Relaxed structures from a DFT study of the reaction O-H* + MgCp2 → O-Mg(C5H5)* + CpH (first ligand exchange) on hydroxylated monoclinic ZrO2(-111), with 2.3 terminal OH, 2.3 bridging OH and 2.3 H2O per nm²

They can include metastable forms and reference structures, such as a clean host or a free molecule. Learned potentials proposed many of the starting structures, and made any amorphous part.

A slab (C10H34MgO84Zr36), relaxed in r2SCAN+rVV10 with the first 54 atoms held:
165
Lattice="11.9703 0 0 -4.9808 11.1149 0 0 0 30" pbc="T T F"
H 5.86 0.413 6.001
H 0.212 4.119 6
H 6.529 7.819 6
H 2.756 1.686 6.136
H 9.077 5.382 6.142
H 3.428 9.094 6.138
O 3.111 2.58 6.241
H 2.304 3.185 6.204
O -2.541 6.278 6.242
H 8.622 6.88 6.203
O 3.781 9.988 6.242
H 2.974 10.592 6.203
O 6.649 0.411 6.551
O 0.999 4.117 6.552
O 7.317 7.815 6.551
H 7.423 2.475 6.791
H 1.771 6.178 6.793
H -3.879 9.885 6.791
O 7.936 3.178 7.227
O 2.284 6.882 7.227
O -3.366 10.587 7.227
O 10.723 0.509 7.805
O 5.073 4.215 7.805
O -0.578 7.92 7.805
O 4.259 0.51 7.94
O -1.391 4.214 7.941
O 4.928 7.92 7.941
Zr 9.599 2.321 8.351
Zr 3.822 2.596 8.441
Zr 3.948 6.026 8.35
Zr -1.828 6.301 8.441
Zr -1.702 9.731 8.35
Zr 4.492 10.006 8.441
O 8.315 0.715 8.514
O 2.665 4.42 8.515
O -2.986 8.125 8.513
Zr 6.312 0.16 8.611
O 1.773 2 8.566
Zr 0.662 3.865 8.612
O 8.094 5.705 8.568
Zr 6.982 7.569 8.611
O 2.442 9.41 8.565
Zr 0.514 0.441 8.912
Zr 6.833 4.146 8.912
Zr 1.183 7.851 8.912
O 5.869 2.146 9.228
O 0.219 5.851 9.228
O 6.539 9.556 9.228
O -0.573 2.288 9.497
O 5.747 5.994 9.497
O 0.096 9.698 9.497
O 8.567 3.174 9.825
O 2.917 6.88 9.825
O -2.733 10.584 9.825
O 3.767 2.882 10.502
O -1.879 6.592 10.488
O 4.434 10.281 10.492
O 6.672 0.205 10.885
O 1.025 3.898 10.886
O 7.334 7.609 10.882
O 0.218 0.332 11.045
O 0.889 7.738 11.046
O 6.543 4.039 11.052
Zr 5.506 2.049 11.407
Zr -0.128 5.749 11.4
Zr 6.188 9.445 11.399
O 4.248 0.459 11.674
Zr -0.257 2.34 11.66
O -1.397 4.163 11.67
Zr 6.054 6.053 11.709
O 4.922 7.861 11.697
Zr 0.411 9.75 11.652
O 9.722 1.733 11.814
Zr 8.594 3.563 11.822
O 4.082 5.431 11.826
O -1.568 9.15 11.819
Zr -2.717 10.964 11.847
Zr 2.945 7.247 11.854
Zr 8.473 0.14 12.063
Zr 2.828 3.844 12.093
Zr -2.831 7.567 12.061
O 8.119 5.57 12.421
O 2.454 9.252 12.441
O 1.779 1.852 12.454
O 7.306 2.012 12.631
O 1.672 5.695 12.615
O -3.996 9.406 12.607
O 4.6 3.019 13.007
O -1.077 6.734 12.962
O 5.243 10.424 12.974
O -0.299 2.632 13.693
O 0.402 10.075 13.684
O 6.052 6.314 13.754
O 8.87 3.608 13.978
O 3.272 7.301 14.048
O -2.405 11.001 14.003
O 8.094 0.046 14.198
O 2.459 3.71 14.237
O -3.195 7.443 14.218
Zr 7.836 5.453 14.54
Zr 1.476 1.733 14.593
Zr 2.154 9.139 14.572
Zr 7.657 2.02 14.79
O 0.233 0.166 14.936
O 5.672 1.439 14.943
O 0.001 5.139 14.85
Zr 2.022 5.689 14.872
O 0.924 7.557 14.945
Zr -3.654 9.411 14.875
Zr -1.128 6.996 15.007
O 6.306 8.849 14.973
Zr 5.165 10.72 15.013
Zr 4.494 3.266 15.09
Zr -1.279 3.584 15.161
O 6.621 3.882 15.238
Zr -0.622 10.956 15.154
Zr 4.988 7.307 15.317
O 4.089 5.32 15.547
O -1.593 9.067 15.539
O 9.617 1.683 15.567
O -2.362 5.393 15.636
O 3.902 9.179 15.642
O 3.244 1.65 15.704
O 0.375 2.73 16.249
O 6.851 6.381 16.261
O 1.038 10.073 16.263
H 0.882 3.468 16.662
H 1.572 10.726 16.741
O 1.573 5.188 16.846
H 7.327 7.077 16.751
O -3.986 9.167 16.93
O 7.214 1.52 17.019
H 6.389 2.054 17.238
O 5.119 3.163 17.228
H 0.326 6.211 17.215
O -0.422 6.892 17.205
O 5.864 10.74 17.225
H 6.685 10.162 17.277
H 11.152 0.527 17.39
H 8.619 3.615 17.432
H 0.009 7.74 17.379
Mg 6.239 4.812 17.465
H 2.287 5.36 17.483
H -3.215 9.143 17.505
H 5.289 8.432 17.601
H 7.884 1.736 17.683
H 2.627 8.248 17.681
H 4.426 2.964 17.865
C 4.732 7.54 17.876
C 3.329 7.544 18.109
H -2.483 6.006 18.202
C 8.263 4.15 18.307
C 5.288 6.518 18.723
C 8.805 5.384 18.761
C 3.027 6.526 19.017
H 6.335 6.457 19.026
H 6.949 2.664 19.409
C 7.456 3.62 19.373
C 4.233 5.9 19.401
H 2.042 6.279 19.393
H 4.337 5.106 20.129
C 8.329 5.614 20.054
C 7.499 4.538 20.429
H 8.533 6.489 20.656
H 6.962 4.445 21.362

A slab (C10H34MgO84Zr36), relaxed in r2SCAN+rVV10 with the first 54 atoms held:
165
Lattice="11.9703 0 0 -4.9808 11.1149 0 0 0 30" pbc="T T F"
H 5.86 0.413 6.001
H 0.212 4.119 6
H 6.529 7.819 6
H 2.756 1.686 6.136
H 9.077 5.382 6.142
H 3.428 9.094 6.138
O 3.111 2.58 6.241
H 2.304 3.185 6.204
O -2.541 6.278 6.242
H 8.622 6.88 6.203
O 3.781 9.988 6.242
H 2.974 10.592 6.203
O 6.649 0.411 6.551
O 0.999 4.117 6.552
O 7.317 7.815 6.551
H 7.423 2.475 6.791
H 1.771 6.178 6.793
H -3.879 9.885 6.791
O 7.936 3.178 7.227
O 2.284 6.882 7.227
O -3.366 10.587 7.227
O 10.723 0.509 7.805
O 5.073 4.215 7.805
O -0.578 7.92 7.805
O 4.259 0.51 7.94
O -1.391 4.214 7.941
O 4.928 7.92 7.941
Zr 9.599 2.321 8.351
Zr 3.822 2.596 8.441
Zr 3.948 6.026 8.35
Zr -1.828 6.301 8.441
Zr -1.702 9.731 8.35
Zr 4.492 10.006 8.441
O 8.315 0.715 8.514
O 2.665 4.42 8.515
O -2.986 8.125 8.513
Zr 6.312 0.16 8.611
O 1.773 2 8.566
Zr 0.662 3.865 8.612
O 8.094 5.705 8.568
Zr 6.982 7.569 8.611
O 2.442 9.41 8.565
Zr 0.514 0.441 8.912
Zr 6.833 4.146 8.912
Zr 1.183 7.851 8.912
O 5.869 2.146 9.228
O 0.219 5.851 9.228
O 6.539 9.556 9.228
O -0.573 2.288 9.497
O 5.747 5.994 9.497
O 0.096 9.698 9.497
O 8.567 3.174 9.825
O 2.917 6.88 9.825
O -2.733 10.584 9.825
O 3.765 2.879 10.503
O -1.879 6.59 10.487
O 4.434 10.279 10.495
O 6.671 0.204 10.886
O 1.026 3.896 10.887
O 7.333 7.61 10.881
O 0.218 0.332 11.046
O 0.89 7.738 11.045
O 6.542 4.037 11.051
Zr 5.505 2.048 11.406
Zr -0.127 5.748 11.4
Zr 6.187 9.446 11.404
O 4.247 0.459 11.68
Zr -0.258 2.339 11.663
O -1.395 4.162 11.675
Zr 6.054 6.051 11.702
O 4.923 7.861 11.702
Zr 0.411 9.75 11.652
O 9.72 1.733 11.809
Zr 8.596 3.562 11.822
O 4.08 5.43 11.822
O -1.569 9.151 11.817
Zr -2.718 10.965 11.849
Zr 2.944 7.245 11.852
Zr 8.474 0.14 12.067
Zr 2.827 3.842 12.095
Zr -2.83 7.567 12.059
O 8.12 5.571 12.415
O 2.454 9.251 12.442
O 1.775 1.852 12.463
O 7.306 2.012 12.63
O 1.672 5.695 12.615
O -3.996 9.406 12.609
O 4.601 3.021 13.005
O -1.075 6.735 12.959
O 5.247 10.434 12.983
O -0.311 2.613 13.7
O 6.049 6.298 13.746
O 0.399 10.071 13.685
O 8.866 3.613 13.976
O 3.272 7.3 14.045
O -2.42 10.996 14.007
O 8.089 0.043 14.2
O 2.458 3.71 14.239
O -3.192 7.437 14.214
Zr 7.843 5.451 14.535
Zr 1.465 1.731 14.609
Zr 2.157 9.142 14.572
Zr 7.655 2.022 14.786
O 0 5.143 14.848
O 5.668 1.436 14.941
Zr 2.021 5.691 14.872
O 0.925 7.561 14.944
O 6.305 8.834 14.938
Zr -3.659 9.403 14.877
O 0.23 0.153 15.006
Zr -1.127 6.993 15.007
Zr 5.173 10.729 15.028
Zr 4.489 3.26 15.088
Zr -1.276 3.577 15.173
Zr -0.628 10.953 15.15
O 6.622 3.884 15.255
Zr 4.995 7.296 15.29
O 4.093 5.316 15.543
O -1.598 9.067 15.541
O 9.605 1.686 15.552
O -2.361 5.39 15.639
O 3.905 9.18 15.65
O 3.241 1.647 15.699
O 0.401 2.77 16.23
O 6.855 6.383 16.248
O 1.035 10.076 16.264
H 0.902 3.504 16.653
H 7.334 7.084 16.729
H 1.561 10.744 16.731
O 1.583 5.228 16.856
O -4.002 9.079 16.925
O 7.216 1.522 17.02
H 6.382 2.047 17.233
O 5.109 3.145 17.224
H 0.329 6.236 17.221
O -0.426 6.909 17.206
O 5.831 10.614 17.247
H 6.683 10.082 17.285
H 8.605 3.63 17.438
Mg 6.234 4.794 17.411
H -0.004 7.764 17.368
H 2.295 5.398 17.496
H 5.421 8.291 17.519
H -3.229 9.073 17.498
H 7.886 1.769 17.675
H 2.714 8.336 17.67
H 4.418 2.952 17.864
C 4.773 7.494 17.875
H 5.23 10.205 17.882
C 3.378 7.608 18.117
H -2.517 6.02 18.222
C 8.238 4.157 18.314
C 5.266 6.446 18.724
C 8.776 5.389 18.778
H 6.308 6.334 19.037
C 3.015 6.623 19.042
H 6.932 2.656 19.404
C 7.443 3.61 19.38
C 4.174 5.916 19.421
H 2.017 6.445 19.42
C 8.307 5.602 20.076
H 4.228 5.125 20.157
C 7.488 4.516 20.445
H 8.512 6.47 20.687
H 6.954 4.41 21.379

A slab (C10H34MgO84Zr36), relaxed in r2SCAN+rVV10 with the first 54 atoms held:
165
Lattice="11.9703 0 0 -4.9808 11.1149 0 0 0 30" pbc="T T F"
H 5.86 0.413 6.001
H 0.212 4.119 6
H 6.529 7.819 6
H 2.756 1.686 6.136
H 9.077 5.382 6.142
H 3.428 9.094 6.138
O 3.111 2.58 6.241
H 2.304 3.185 6.204
O -2.541 6.278 6.242
H 8.622 6.88 6.203
O 3.781 9.988 6.242
H 2.974 10.592 6.203
O 6.649 0.411 6.551
O 0.999 4.117 6.552
O 7.317 7.815 6.551
H 7.423 2.475 6.791
H 1.771 6.178 6.793
H -3.879 9.885 6.791
O 7.936 3.178 7.227
O 2.284 6.882 7.227
O -3.366 10.587 7.227
O 10.723 0.509 7.805
O 5.073 4.215 7.805
O -0.578 7.92 7.805
O 4.259 0.51 7.94
O -1.391 4.214 7.941
O 4.928 7.92 7.941
Zr 9.599 2.321 8.351
Zr 3.822 2.596 8.441
Zr 3.948 6.026 8.35
Zr -1.828 6.301 8.441
Zr -1.702 9.731 8.35
Zr 4.492 10.006 8.441
O 8.315 0.715 8.514
O 2.665 4.42 8.515
O -2.986 8.125 8.513
Zr 6.312 0.16 8.611
O 1.773 2 8.566
Zr 0.662 3.865 8.612
O 8.094 5.705 8.568
Zr 6.982 7.569 8.611
O 2.442 9.41 8.565
Zr 0.514 0.441 8.912
Zr 6.833 4.146 8.912
Zr 1.183 7.851 8.912
O 5.869 2.146 9.228
O 0.219 5.851 9.228
O 6.539 9.556 9.228
O -0.573 2.288 9.497
O 5.747 5.994 9.497
O 0.096 9.698 9.497
O 8.567 3.174 9.825
O 2.917 6.88 9.825
O -2.733 10.584 9.825
O 3.768 2.88 10.483
O -1.88 6.603 10.492
O 4.438 10.292 10.494
O 6.678 0.187 10.874
O 1.02 3.905 10.874
O 7.336 7.607 10.887
O 0.22 0.333 11.046
O 6.539 4.042 11.05
O 0.893 7.745 11.046
Zr 5.53 2.032 11.38
Zr -0.143 5.753 11.398
Zr 6.188 9.451 11.401
O 4.253 0.455 11.66
Zr -0.259 2.343 11.657
O -1.402 4.164 11.656
Zr 6.055 6.054 11.705
O 4.92 7.863 11.683
Zr 0.412 9.75 11.657
O 9.738 1.735 11.833
Zr 8.584 3.557 11.841
O 4.077 5.433 11.832
O -1.564 9.147 11.831
Zr -2.713 10.963 11.847
Zr 2.947 7.255 11.852
Zr 2.811 3.851 12.049
Zr 8.475 0.151 12.075
Zr -2.835 7.568 12.075
O 1.786 1.855 12.441
O 8.108 5.571 12.438
O 2.463 9.253 12.459
O 7.311 1.999 12.595
O 1.653 5.71 12.611
O -3.992 9.405 12.612
O 4.578 2.999 12.947
O -1.082 6.723 12.98
O 5.247 10.418 12.979
O -0.244 2.703 13.689
O 0.416 10.099 13.689
O 6.026 6.347 13.753
O 8.927 3.599 13.995
O -2.389 11.008 14.005
O 3.283 7.268 14.053
O 8.112 0.063 14.215
O 2.487 3.759 14.187
O -3.184 7.45 14.233
Zr 1.502 1.748 14.582
Zr 7.829 5.452 14.564
Zr 2.17 9.154 14.581
Zr 1.993 5.712 14.835
O 0.255 0.168 14.915
Zr 7.678 2.019 14.877
Zr 4.541 3.27 14.948
O 6.574 3.868 14.886
O 0.002 5.174 14.915
O 0.922 7.583 14.948
Zr -3.634 9.422 14.891
O 5.676 1.455 14.952
Zr -1.141 7.002 15.027
O 6.331 8.85 15.006
Zr 5.193 10.73 15.02
Zr -1.275 3.569 15.164
Zr -0.607 10.978 15.158
Zr 5.029 7.303 15.314
O 3.294 1.711 15.629
O 9.708 1.675 15.571
O -1.577 9.079 15.55
O 3.928 9.164 15.618
O 4.006 5.3 15.699
O -2.375 5.387 15.691
O 0.431 2.753 16.207
O 6.799 6.315 16.25
O 1.073 10.131 16.27
H 1.575 10.835 16.716
H 7.289 6.922 16.823
O 7.292 1.845 16.944
O 1.696 5.323 16.933
O -3.958 9.215 16.949
H 5.937 4.36 16.996
H 0.628 2.44 17.127
H 1.116 4.554 17.051
O 5.351 3.614 17.23
O 5.851 10.669 17.229
H 0.388 6.478 17.314
O -0.418 7.054 17.252
H 6.695 10.114 17.275
H 6.006 2.858 17.36
H -0.083 7.957 17.355
H 11.096 0.44 17.511
H 8.064 1.814 17.516
H 5.407 8.268 17.518
H -3.19 9.253 17.526
Mg 3.492 4.924 17.724
H 2.765 8.682 17.744
C 4.685 7.551 17.911
C 3.334 7.897 18.218
H 1.196 0.357 18.41
H 3.734 1.163 18.395
C 1.546 1.346 18.677
C 2.875 1.762 18.669
C 5.072 6.514 18.816
H 6.066 6.102 18.923
C 0.748 2.419 19.178
C 2.929 3.096 19.154
C 2.892 7.07 19.243
H -0.32 2.39 19.363
C 1.598 3.481 19.495
H 3.83 3.523 19.586
C 3.968 6.224 19.633
H 1.9 7.06 19.675
H 1.302 4.414 19.957
H 3.953 5.525 20.458

A slab (C10H34MgO84Zr36), relaxed in r2SCAN+rVV10 with the first 54 atoms held:
165
Lattice="11.9703 0 0 -4.9808 11.1149 0 0 0 30" pbc="T T F"
H 5.86 0.413 6.001
H 0.212 4.119 6
H 6.529 7.819 6
H 2.756 1.686 6.136
H 9.077 5.382 6.142
H 3.428 9.094 6.138
O 3.111 2.58 6.241
H 2.304 3.185 6.204
O -2.541 6.278 6.242
H 8.622 6.88 6.203
O 3.781 9.988 6.242
H 2.974 10.592 6.203
O 6.649 0.411 6.551
O 0.999 4.117 6.552
O 7.317 7.815 6.551
H 7.423 2.475 6.791
H 1.771 6.178 6.792
H -3.879 9.885 6.791
O 7.936 3.178 7.227
O 2.284 6.882 7.227
O -3.366 10.587 7.227
O 10.723 0.509 7.805
O 5.073 4.215 7.805
O -0.578 7.92 7.805
O 4.259 0.51 7.94
O -1.391 4.214 7.941
O 4.928 7.92 7.941
Zr 9.599 2.321 8.351
Zr 3.822 2.596 8.441
Zr 3.948 6.026 8.35
Zr -1.828 6.301 8.441
Zr -1.702 9.731 8.35
Zr 4.492 10.006 8.441
O 8.315 0.715 8.514
O 2.665 4.42 8.515
O -2.986 8.125 8.513
Zr 6.312 0.16 8.612
O 1.773 2 8.566
Zr 0.662 3.864 8.612
O 8.094 5.704 8.568
Zr 6.982 7.569 8.612
O 2.442 9.41 8.565
Zr 0.514 0.441 8.912
Zr 6.834 4.146 8.912
Zr 1.183 7.85 8.912
O 5.869 2.146 9.228
O 0.219 5.851 9.228
O 6.539 9.556 9.228
O -0.573 2.288 9.497
O 5.747 5.994 9.497
O 0.096 9.698 9.497
O 8.567 3.174 9.825
O 2.917 6.88 9.825
O -2.733 10.584 9.825
O 3.77 2.891 10.493
O -1.879 6.596 10.494
O 4.44 10.299 10.493
O 6.673 0.196 10.878
O 1.023 3.903 10.88
O 7.342 7.609 10.88
O 0.22 0.331 11.048
O 6.54 4.042 11.049
O 0.891 7.742 11.048
Zr 5.517 2.044 11.4
Zr -0.133 5.748 11.401
Zr 6.19 9.451 11.397
O 4.25 0.456 11.663
Zr -0.257 2.342 11.659
O -1.4 4.163 11.664
Zr 6.06 6.053 11.677
O 4.919 7.866 11.663
Zr 0.412 9.751 11.658
O 9.734 1.736 11.831
Zr 8.587 3.558 11.843
O 4.085 5.438 11.839
Zr 2.943 7.257 11.849
O -1.567 9.145 11.832
Zr -2.712 10.962 11.847
Zr 8.469 0.151 12.07
Zr 2.82 3.849 12.077
Zr -2.831 7.559 12.077
O 1.79 1.854 12.447
O 8.106 5.568 12.446
O 2.458 9.264 12.447
O 7.307 2.001 12.605
O 1.663 5.703 12.614
O -3.994 9.404 12.618
O 4.569 3.003 12.985
O -1.076 6.72 12.983
O 5.245 10.416 12.981
O -0.255 2.677 13.687
O 6.054 6.397 13.715
O 0.412 10.09 13.692
O 8.91 3.602 13.997
O 3.269 7.31 14.022
O -2.389 11.007 14.004
O 8.112 0.053 14.216
O 2.463 3.736 14.231
O -3.178 7.451 14.237
Zr 1.5 1.745 14.589
Zr 7.82 5.45 14.584
Zr 2.169 9.16 14.58
O 0.251 0.179 14.942
O 5.66 1.458 14.949
Zr 7.665 2.022 14.859
O 6.566 3.881 14.949
O 0.01 5.167 14.917
Zr 2.022 5.716 14.863
Zr -3.631 9.425 14.873
Zr 4.511 3.294 15.031
Zr -1.132 6.996 15.029
O 0.926 7.59 14.97
O 6.33 8.871 14.996
Zr 5.184 10.717 15.013
Zr -1.273 3.575 15.155
Zr 5.038 7.274 15.229
Zr -0.605 10.982 15.164
O 9.714 1.678 15.557
O 4.069 5.357 15.551
O -1.583 9.08 15.568
O 3.259 1.677 15.691
O -2.378 5.385 15.688
O 3.928 9.141 15.657
O 6.804 6.417 16.244
O 0.401 2.732 16.267
O 1.087 10.151 16.278
H 0.916 3.458 16.674
H 7.311 7.126 16.675
H 1.59 10.895 16.662
O 7.318 1.706 16.923
O 1.633 5.329 16.897
O -3.971 9.18 16.95
H 11.219 0.558 17.305
H 6.013 2.686 17.283
O 5.186 3.255 17.255
H 0.372 6.316 17.251
O -0.413 6.955 17.251
H -0.013 7.832 17.332
H 6.733 10.186 17.276
O 5.907 10.764 17.257
H 8.126 1.7 17.445
H 5.475 4.164 17.418
H 2.4 5.393 17.479
H -3.163 9.184 17.473
H 5.417 8.315 17.611
H 2.791 8.736 17.964
C 4.731 7.641 18.114
C 3.357 7.914 18.377
C 5.097 6.478 18.848
H 6.079 6.029 18.859
C 2.884 6.923 19.267
C 3.958 6.032 19.553
H 1.871 6.83 19.633
H 3.901 5.152 20.177
Mg 4.537 8.17 20.363
H 6.455 10.499 20.388
H 3.886 11.066 20.918
C 5.816 9.96 21.072
C 4.458 10.257 21.349
C 6.184 8.829 21.845
H 7.158 8.362 21.865
C 3.985 9.312 22.296
C 5.052 8.428 22.602
H 2.993 9.284 22.722
H 5.016 7.61 23.306

A slab (C5H28MgO84Zr36), relaxed in r2SCAN+rVV10 with the first 54 atoms held:
154
Lattice="11.9703 0 0 -4.9808 11.1149 0 0 0 30" pbc="T T F"
H 5.86 0.413 6.001
H 0.212 4.119 6
H 6.529 7.819 6
H 2.756 1.686 6.136
H 9.077 5.382 6.142
H 3.428 9.094 6.138
O 3.111 2.58 6.241
H 2.304 3.185 6.204
O -2.541 6.278 6.242
H 8.622 6.88 6.203
O 3.781 9.988 6.242
H 2.974 10.592 6.203
O 6.649 0.411 6.551
O 0.999 4.117 6.552
O 7.317 7.815 6.551
H 7.423 2.475 6.791
H 1.771 6.178 6.793
H -3.879 9.885 6.791
O 7.936 3.178 7.227
O 2.284 6.882 7.227
O -3.366 10.587 7.227
O 10.723 0.509 7.805
O 5.073 4.215 7.805
O -0.578 7.92 7.805
O 4.259 0.51 7.94
O -1.391 4.214 7.941
O 4.928 7.92 7.941
Zr 9.599 2.321 8.351
Zr 3.822 2.596 8.441
Zr 3.948 6.026 8.35
Zr -1.828 6.301 8.441
Zr -1.702 9.731 8.35
Zr 4.492 10.006 8.441
O 8.315 0.715 8.514
O 2.665 4.42 8.515
O -2.986 8.125 8.513
Zr 6.312 0.16 8.611
O 1.773 2 8.566
Zr 0.662 3.865 8.612
O 8.094 5.705 8.568
Zr 6.982 7.569 8.611
O 2.442 9.41 8.565
Zr 0.514 0.441 8.912
Zr 6.833 4.146 8.912
Zr 1.183 7.851 8.912
O 5.869 2.146 9.228
O 0.219 5.851 9.228
O 6.539 9.556 9.228
O -0.573 2.288 9.497
O 5.747 5.994 9.497
O 0.096 9.698 9.497
O 8.567 3.174 9.825
O 2.917 6.88 9.825
O -2.733 10.584 9.825
O 3.776 2.91 10.487
O -1.874 6.62 10.492
O 4.454 10.325 10.497
O 6.682 0.196 10.88
O 1.028 3.906 10.874
O 7.349 7.627 10.878
O 6.537 4.046 11.048
O 0.89 7.748 11.049
O 0.224 0.331 11.055
Zr 5.519 2.043 11.394
Zr -0.133 5.752 11.396
Zr 6.186 9.456 11.414
O 4.243 0.458 11.632
O -1.403 4.166 11.627
O 4.908 7.863 11.595
Zr -0.251 2.347 11.658
Zr 6.059 6.068 11.662
Zr 0.416 9.762 11.657
Zr 8.589 3.565 11.833
Zr 2.942 7.266 11.847
O 9.752 1.73 11.872
O 4.1 5.442 11.884
O -1.566 9.153 11.855
Zr -2.714 10.967 11.851
Zr 8.486 0.139 12.085
Zr 2.819 3.853 12.074
Zr -2.834 7.572 12.077
O 1.795 1.86 12.445
O 8.1 5.588 12.415
O 2.462 9.271 12.442
O 7.319 2 12.59
O 1.66 5.708 12.607
O -3.998 9.406 12.654
O 4.544 2.966 12.974
O -1.099 6.696 12.985
O 5.231 10.319 13.026
O -0.214 2.754 13.673
O 6.119 6.574 13.697
O 0.438 10.155 13.678
O 8.932 3.658 13.965
O 3.288 7.323 14.005
O -2.375 11.035 14.013
O 8.112 0.073 14.241
O 2.474 3.763 14.238
O -3.18 7.479 14.262
Zr 7.852 5.469 14.547
Zr 1.502 1.763 14.589
Zr 2.191 9.18 14.575
Zr 7.672 2.065 14.821
O 6.548 3.904 14.755
O 0.233 0.188 14.854
Zr 2.034 5.75 14.857
O 0.927 7.62 14.901
Zr -3.586 9.455 14.905
O 5.674 1.491 14.979
Zr 4.519 3.314 15.013
O 0.034 5.204 14.964
Zr -1.115 7.022 15.024
Zr -1.26 3.618 15.14
Zr 5.17 10.803 15.102
Zr 5.049 7.273 15.226
Zr -0.582 11.019 15.159
O 9.724 1.75 15.455
O 4.08 5.4 15.533
O 6.42 8.886 15.478
O -1.544 9.092 15.519
O 3.942 9.118 15.647
O 3.268 1.708 15.692
O -2.378 5.408 15.687
O 6.722 6.173 16.222
O 0.391 2.735 16.26
O 1.082 10.144 16.274
H 0.911 3.42 16.714
H 1.603 10.842 16.705
O 7.39 1.869 16.893
O 1.697 5.517 16.923
H 7.174 6.636 16.937
O -3.64 9.57 17.047
H 6.101 2.824 17.244
O 5.31 3.442 17.174
H 5.691 4.335 17.182
O -0.405 7.048 17.231
O 5.589 10.959 17.18
H 10.985 0.697 17.341
H 0.398 6.436 17.27
H -0.037 7.937 17.328
H 8.19 1.81 17.425
H 2.464 5.506 17.503
H -2.797 9.406 17.472
Mg 6.469 9.278 17.597
H 4.601 6.616 17.763
C 5.09 7.398 18.338
H 3.505 8.944 18.563
H 7.061 6.446 18.87
C 6.378 7.282 18.949
C 4.469 8.558 18.86
C 6.538 8.379 19.821
C 5.361 9.164 19.761
H 5.192 10.093 20.287
H 7.402 8.569 20.441

A slab (C5H28MgO84Zr36), relaxed in r2SCAN+rVV10 with the first 54 atoms held:
154
Lattice="11.9703 0 0 -4.9808 11.1149 0 0 0 30" pbc="T T F"
H 5.86 0.413 6.001
H 0.212 4.119 6
H 6.529 7.819 6
H 2.756 1.686 6.136
H 9.077 5.382 6.142
H 3.428 9.094 6.138
O 3.111 2.58 6.241
H 2.304 3.185 6.204
O -2.541 6.278 6.242
H 8.622 6.88 6.203
O 3.781 9.988 6.242
H 2.974 10.592 6.203
O 6.649 0.411 6.551
O 0.999 4.117 6.552
O 7.317 7.815 6.551
H 7.423 2.475 6.791
H 1.771 6.178 6.793
H -3.879 9.885 6.791
O 7.936 3.178 7.227
O 2.284 6.882 7.227
O -3.366 10.587 7.227
O 10.723 0.509 7.805
O 5.073 4.215 7.805
O -0.578 7.92 7.805
O 4.259 0.51 7.94
O -1.391 4.214 7.941
O 4.928 7.92 7.941
Zr 9.599 2.321 8.351
Zr 3.822 2.596 8.441
Zr 3.948 6.026 8.35
Zr -1.828 6.301 8.441
Zr -1.702 9.731 8.35
Zr 4.492 10.006 8.441
O 8.315 0.715 8.514
O 2.665 4.42 8.515
O -2.986 8.125 8.513
Zr 6.312 0.16 8.611
O 1.773 2 8.566
Zr 0.662 3.865 8.612
O 8.094 5.705 8.568
Zr 6.982 7.569 8.611
O 2.442 9.41 8.565
Zr 0.514 0.441 8.912
Zr 6.833 4.146 8.912
Zr 1.183 7.851 8.912
O 5.869 2.146 9.228
O 0.219 5.851 9.228
O 6.539 9.556 9.228
O -0.573 2.288 9.497
O 5.747 5.994 9.497
O 0.096 9.698 9.497
O 8.567 3.174 9.825
O 2.917 6.88 9.825
O -2.733 10.584 9.825
O 3.774 2.903 10.492
O -1.877 6.613 10.493
O 4.452 10.322 10.496
O 6.68 0.198 10.883
O 1.027 3.904 10.875
O 7.349 7.624 10.878
O 6.538 4.045 11.047
O 0.889 7.745 11.048
O 0.224 0.331 11.055
Zr 5.518 2.043 11.396
Zr -0.135 5.751 11.397
Zr 6.186 9.455 11.413
O 4.244 0.46 11.649
O -1.402 4.164 11.637
O 4.906 7.864 11.599
Zr -0.251 2.345 11.659
Zr 6.059 6.068 11.661
Zr 0.415 9.758 11.655
Zr 8.589 3.567 11.834
Zr 2.941 7.262 11.846
O -1.569 9.151 11.846
O 9.748 1.731 11.868
O 4.096 5.442 11.872
Zr -2.716 10.964 11.852
Zr 8.488 0.137 12.083
Zr 2.818 3.854 12.077
Zr -2.835 7.569 12.081
O 1.795 1.858 12.449
O 8.098 5.582 12.422
O 2.461 9.267 12.441
O 7.316 2.006 12.598
O 1.658 5.702 12.608
O -3.998 9.405 12.653
O 4.564 2.997 12.981
O -1.095 6.699 12.986
O 5.233 10.327 13.019
O -0.225 2.736 13.676
O 6.116 6.556 13.687
O 0.423 10.118 13.678
O 8.906 3.651 13.97
O 3.278 7.309 14.005
O -2.381 11.032 14.018
O 8.111 0.064 14.231
O 2.473 3.751 14.238
O -3.183 7.472 14.262
Zr 1.498 1.758 14.594
Zr 7.846 5.476 14.562
Zr 2.182 9.17 14.574
Zr 7.666 2.049 14.819
O 0.23 0.188 14.867
O 5.663 1.469 14.918
O 6.562 3.887 14.913
Zr 2.03 5.737 14.859
O 0.927 7.608 14.92
Zr -3.595 9.449 14.912
Zr 4.526 3.307 15.018
O 0.035 5.19 14.96
Zr -1.118 7.013 15.029
Zr -1.269 3.608 15.139
Zr 5.164 10.794 15.1
Zr 5.039 7.268 15.22
Zr -0.586 11.004 15.151
O 6.406 8.878 15.424
O 9.703 1.748 15.478
O 4.078 5.379 15.534
O -1.552 9.082 15.528
O 3.934 9.118 15.633
O 3.265 1.705 15.715
O -2.369 5.394 15.676
O 6.739 6.26 16.205
O 0.388 2.738 16.263
O 1.082 10.154 16.267
H 0.9 3.439 16.702
H 1.608 10.873 16.667
H 6.461 5.555 16.802
O 7.335 1.706 16.889
O 1.692 5.496 16.929
O -3.673 9.563 17.049
H 6.096 2.598 17.241
O 5.258 3.181 17.238
O -0.413 7.027 17.236
O 5.587 10.896 17.176
H 0.391 6.416 17.269
H -0.045 7.916 17.338
H 11.017 0.611 17.362
H 8.129 1.673 17.432
H 2.458 5.547 17.51
H -2.841 9.33 17.465
Mg 6.433 9.174 17.561
H 4.526 6.551 17.67
H 4.626 2.754 17.825
C 4.968 7.362 18.246
H 3.315 8.849 18.404
H 6.971 6.511 18.817
C 4.274 8.494 18.751
C 6.221 7.279 18.932
C 5.093 9.122 19.694
C 6.296 8.375 19.811
H 4.872 10.046 20.207
H 7.121 8.595 20.475
